Calculated properties

Ba2GaNbO6 (Fm-3m) / HSE06 / E_f: -2.81 eV per atom
tetragonal Ti2WGe2 (P4/mbm, #127) / rev-vdW-DF2 / E_f: -0.42 eV per atom
La2Ag3Al4Ge (P-4m2) / LDA (remark: doubtful: it includes the strain energy of another functional's geometry) / E_f: -0.44 eV per atom
trigonal BeZn2SeTe2 (P3m1, #156) / PBEsol / E_f: -0.46 eV per atom
Fe7Co5PdNi (P4mm) / PET-OMat-S (machine-learned potential) / E_f: -0.02 eV per atom
orthorhombic In7N2PAs4 (Imm2, #44) / optPBE-vdW / E_f: -0.02 eV per atom
monoclinic In3Ga3AsP5 (Pm, #6) / mBEEF (remark: doubtful: it includes the strain energy of another functional's geometry) / E_f: -0.29 eV per atom
tetragonal Mg2Cd3SeTe4 (I4mm, #107) / HSE06 (remark: doubtful: it includes the strain energy of another functional's geometry) / E_f: -0.64 eV per atom
trigonal AlSnSb (P-3m1, #164) / MACE-MPA-0 (machine-learned potential) / E_f: 0.00 eV per atom
monoclinic Co3Ni3Ge2Si2 (Cm, #8) / PBEsol / E_f: -0.35 eV per atom
monoclinic ordered Hf0.5Zr0.5O2 (P21/c, #14) / MACE-MPA-0+D3(BJ) (machine-learned potential) / E_f: -3.64 eV per atom
Ag2Cr2SnS6 (C2/c) / r²SCAN / E_f: -0.65 eV per atom